Computed values

(110) CuCl, reaction Cu* + Cl* + H2(g) → Cu vacancy + CuH(g) + HCl(g) at a top Cu atom (originally bonded to 3 Cl), 1.60 nm² cell by r2SCAN+rVV10 (remark: this method missed its lab check on which materials etch; the whole slab distorted, so it may not be the real surface) -> overall reaction energy per atom removed 4.06 eV
ruthenium metal in #194, periodically ordered alloy containing 1 Ni_Ru per 16 Ru lattice sites, neutral Ru15Ni cell of symmetry P-6m2 by GGA-PBEsol -> average lattice parameter a referred to the host unit cell 2.682 Å, average c-axis length normalized to the host unit cell 4.230 Å
the third transition state in the aqueous cleavage of the In-O bond of In(OH)2(H2O)-OIn(OH)2(H2O) (a cluster model of In2O3) by HF with H3O⁺, 3 further explicit waters, etchant at 1 mol/L, its parts already together, a path on which the metal first binds the new group; at this point: In-O breaks by ωB97M-V/SMD//B3LYP-D4 -> WBI of the In–O bond to the leaving group 0.12, IAO partial charge of the central In 1.62 e, leaving O atom charge (IAO) -0.68 e
β-phase PbF2(111), reaction PbH* + F* → Pb vacancy + PbHF(g) at a top Pb atom (originally bonded to 7 F), 1.35 nm² cell by ωB97M-V//r2SCAN+rVV10 (remark: not checked against measurements; may include a rearrangement of the surface; the vacancy's form may be peculiar to r2SCAN+rVV10) -> energy cost of releasing the etch product from the surface into the gas phase 2.33 eV
ferroelectric Pca2_1 Hf0.5Zr0.5O2(001) film sandwiched between V(110) electrodes under short-circuit conditions, 8 cation planes thick, ordered alloy, bcc V strained to fit the film, abrupt single-domain model, polarization counted from cubic fluorite, polarized from bottom to top, with one O moved from the film's outermost layer into the electrode at the top interface, one per 79 Å², neutral cell, planes counted from the interface that the polarization points away from by r2SCAN+rVV10 (remark: not checked against measurements) -> local density of states at the Fermi energy in cation plane 1 0.15 per eV per cation, local density of states at the Fermi energy in cation plane 2 0.011 per eV per cation, local density of states at the Fermi energy in cation plane 3 0.00090 per eV per cation, local density of states at the Fermi energy in cation plane 4 0.00015 per eV per cation, local density of states at the Fermi energy in cation plane 5 0.00047 per eV per cation, local density of states at the Fermi energy in cation plane 6 0.0050 per eV per cation
perovskite BaZrO3 with 1 Zn for Zr and 2 Ta for Zr in 8 formula units, lowest arrangement found, stress-free, space group P4/mmm, pseudocubic axes a ≤ b ≤ c by PBEsol on r2SCAN+rVV10 geometries (remark: not checked against measurements; its symmetry isn't settled) -> site-averaged aa component of the Ba Born effective charge tensor 2.76 e, mean Ba BEC along b 2.78 e, site-averaged BEC of Ba along c 2.78 e, site-averaged aa component of the Zn Born effective charge tensor 2.78 e, mean Zn BEC along b 2.88 e, site-averaged BEC of Zn along c 2.88 e
Cu-site Zn in amorphous Cu50Ta50, mean over sites by RPBE on r2SCAN geometries (remark: not checked against measurements; a learned potential made the glass; only 2 sites gave a value) -> site-substitution energy against elemental bulk Zn and Cu -0.02 eV
w-aluminium nitride, O-C pair (O_N–C_N), charge +1, spin 1/2, about C1 symmetry, nucleus: N with 4 Al at 1.89 to 1.91 Å, 3.0 Å from the atom with the most spin by HSE06 hybrid DFT -> ¹⁴N principal hyperfine coupling constant (smallest in magnitude) 3.80 MHz, principal component of A(¹⁴N) with the second-largest magnitude 3.87 MHz, largest-magnitude principal component of the nitrogen-14 hyperfine interaction 14.5 MHz, core-polarization contribution to the ¹⁴N isotropic hyperfine coupling constant -3.40 MHz
a-In–Ga–Zn–O with cation ratio In:Ga:Zn = 4:1:1, O atom (bonded to 2 In, 1 Ga and 1 Zn; 2.91 Å from the defect) at interstitial H (charge -1; as a hydroxyl; nearest metals In at 2.6 Å, In at 2.7 Å, In at 2.7 Å, In at 2.7 Å and In at 2.7 Å) by HSE06 on r2SCAN geometries (remark: such values missed their lab check; a learned potential made the glass; the structure isn't a minimum in HSE06; it may ionize in a larger cell; metals trap two of the electrons, and in HSE06 such forms are almost never as stable as charge +1) -> ¹⁷O C_Q -2.70 MHz
ferroelectric Pca2_1 Hf0.5Zr0.5O2(111) film sandwiched between Ru(0001) electrodes under short-circuit conditions, 6 cation planes thick, ordered alloy, hcp Ru strained to fit the film, abrupt single-domain model, polarization counted from cubic fluorite, with In in place of all the outermost cations and 1/2 O removed for each outermost cation at its top interface, at the top electrode by LDA on r2SCAN+rVV10 geometries (remark: the same calculation in r2SCAN+rVV10 missed its lab check; includes any change in the interface's bonding) -> ΔφBn on switching P from pointing toward the electrode to pointing away from it -0.19 eV
cubic yttrium(III) oxide in #206, Hf-Al pair (Hf_Y–Al_Y), charge 0, spin 1/2, on the Y site with 6 O at a mean 2.28 Å and the Y site with 6 O at a mean 2.28 Å, about C1 symmetry, nucleus: O with 4 Y at 2.23 to 2.31 Å, 4.09 Å from the atom with the most spin by HSE06 hybrid DFT -> smallest-magnitude principal value of the ¹⁷O hyperfine tensor -16.9 MHz, ¹⁷O A-tensor eigenvalue of intermediate magnitude -17.6 MHz, ¹⁷O HFC principal value Aii (greatest in magnitude) -29.7 MHz, core correction A1c to the ¹⁷O Fermi-contact hyperfine coupling 2.63 MHz
Ru(acac)2(CO)2 adsorbed on Al-terminated RuAl(100), acac: acetylacetonate by r2SCAN+rVV10//rev-vdW-DF2 (remark: the same calculation in rev-vdW-DF2 missed its lab check) -> adsorbate binding energy (negative = attractive) -4.46 eV